DFT-PBEsol gives orthorhombic Al2CuAg (Pmm2) a lattice parameter a of 2.862 Å, a b-axis length of 4.190 Å, a lattice parameter c of 4.923 Å, a D_calc of 6.339 g cm⁻³ and an avg. NN distance rNN of 2.647 Å.
rev-vdW-DF2 predicts that trigonal Si4C3Ge (P3m1) (P = 3 GPa) has a lattice parameter a of 3.024 Å, a lattice parameter c of 12.98 Å, a D_calc of 3.569 g cm⁻³, an avg. NN distance rNN of 1.945 Å, a shortest Si–neighbor distance in the first coordination shell of 1.861 Å and a longest Si–X distance (X = first-shell neighbor) of 1.894 Å.
DFT-PBE predicts that monoclinic Ni2Co3Si10 (C2/m) (uniaxial strain ε = +1% along [010]) has a lattice parameter a of 12.59 Å, a b-axis length of 3.837 Å, a lattice parameter c of 9.301 Å, a D_calc of 4.898 g cm⁻³, an avg. NN distance rNN of 2.312 Å and a shortest Si–neighbor distance in the first coordination shell of 2.294 Å.
DFT-PBE predicts that CoPtSi2 (P21) (-2% biaxial strain in the (001) plane) has a lattice parameter a of 4.495 Å, a b-axis length of 4.583 Å, a lattice parameter c of 4.969 Å, a D_calc of 10.07 g cm⁻³, an avg. NN distance rNN of 2.361 Å and a shortest Pt–neighbor distance in the first coordination shell of 2.432 Å.
DFT-PBEsol predicts that hexagonal Li6NAs (P-6m2) has a lattice parameter a of 4.015 Å, a lattice parameter c of 7.017 Å, a D_calc of 2.213 g cm⁻³ and an avg. NN distance rNN of 2.194 Å.
DFT-r2SCAN gives rhombohedral Ti2BiLiO6 (R3) (biaxial ε∥ = -1%, (0001) plane) a lattice parameter a of 5.330 Å, a lattice parameter c of 13.76 Å, a D_calc of 6.002 g cm⁻³, an avg. NN distance rNN of 1.931 Å, a shortest Bi–neighbor distance in the first coordination shell of 2.331 Å and a longest Bi–X distance (X = first-shell neighbor) of 2.379 Å.
DFT-PBE gives trigonal Zn2CdMgO4 (P3m1) a lattice parameter a of 3.362 Å, a lattice parameter c of 10.97 Å, a D_calc of 5.125 g cm⁻³, an avg. NN distance rNN of 2.017 Å, a shortest Zn–neighbor distance in the first coordination shell of 1.989 Å and a longest Zn–X distance (X = first-shell neighbor) of 2.035 Å.
DFT-PBE predicts that PdNiSi2 (P21) (+1% biaxial strain in the (010) plane) has a lattice parameter a of 4.577 Å, a b-axis length of 4.837 Å, a lattice parameter c of 4.748 Å, a D_calc of 6.997 g cm⁻³, an avg. NN distance rNN of 2.425 Å and a shortest Pd–neighbor distance in the first coordination shell of 2.443 Å.
DFT-PBE predicts that Te-I (biaxial ε∥ = +2%, (0001) plane) has a lattice parameter a of 4.607 Å, a lattice parameter c of 5.883 Å, a D_calc of 5.879 g cm⁻³, an avg. NN distance rNN of 2.877 Å, a shortest Te–neighbor distance in the first coordination shell of 2.877 Å and a longest Te–X distance (X = first-shell neighbor) of 2.877 Å. Experiment gives unstrained Te (A8, P3121) a density of 6.235 g/cm³ (293 K). Experiment gives unstrained Te (trigonal, P3121) a = 4.46, c = 5.95 Å.
DFT-PBEsol gives monoclinic Hf3SiO8 (P2/m) (P = 12 GPa) a lattice parameter a of 4.549 Å, a b-axis length of 3.078 Å, a lattice parameter c of 9.234 Å, a D_calc of 8.883 g cm⁻³, an avg. NN distance rNN of 1.925 Å and a shortest O–neighbor distance in the first coordination shell of 1.696 Å.
DFT-PBE predicts that tetragonal Ga4In4Ni4Ho (I4/mmm) has a lattice parameter a of 9.010 Å and a lattice parameter c of 5.478 Å.
DFT-PBEsol gives monoclinic Sn2GeSi3N8 (Pm) (biaxial ε∥ = -2%, (001) plane) a lattice parameter a of 7.871 Å, a b-axis length of 3.025 Å, a lattice parameter c of 8.151 Å, a D_calc of 4.884 g cm⁻³, an avg. NN distance rNN of 1.784 Å and a shortest Ge–neighbor distance in the first coordination shell of 1.819 Å.